Computed values

| Crystal | Functional | Remark | Thermodynamic energy threshold E_thr at 0 K [eV] |
|---|---|---|---|
| the gas-phase dissociative ionization e⁻ + CoCl2(PMe3) → CoCl(PMe3) + Cl⁺ + 2 e⁻ | B2GP-PLYP-D3(BJ)//ωB97X-D3(BJ) | not checked against measurements | 16.06 |
| gas-phase DI process e⁻ + Bi(OH)3 → 2e⁻ + Bi(OH)2⁺ + OH | ωB97M-V//ωB97X-D3(BJ) | not checked against measurements | 10.88 |
| NiI⁻ formation by electron attachment to gas-phase NiHI with loss of a neutral hydrogen atom | r2SCAN-D4//ωB97X-D3(BJ) | not checked against measurements; an electronic state is unsure; a ground state's spin is unsure | 0.93 |
| dissociative electron attachment to gas-phase TiCl3(OH) yielding Cl⁻ and TiCl2(OH) | B2GP-PLYP-D3(BJ)//ωB97X-D3(BJ) | not checked against measurements | 0.51 |